compound & symmetry & case & theory & remark & result \\
\hline
ClF$_3$/fluorinated w-ZnO(10-10) (11.9 F nm⁻²) & - & coverage 0.75 per nm², reacted: split into F2Cl (on O and Zn) and F (on Zn), 1 Cl-F bond opened & ωB97M-V//r²SCAN+rVV10 & not checked against measurements; the surface is metastable, as it has a lower form; other products may be lower & reactive adsorption energy E$_{ads}$ vs. gas-phase adsorbate (more negative = stronger binding) -1.54 eV \\
Cu & Fm-3m & H interstitial at the (1/2)⟨110⟩ dislocation of 60° character, 1/2⟨110⟩(111) slip system, dislocation line along ⟨110⟩, one defect every 7.6 Å along the dislocation & PBEsol & - & d$_{NN}$(H) at the dislocation core 1.79 Å; Löwdin charge on H at the dislocation core -0.35 e; lowest-energy site to core center distance 3.4 Å; excess Voronoi volume of its most stable site in the clean dislocation core 4.4 % \\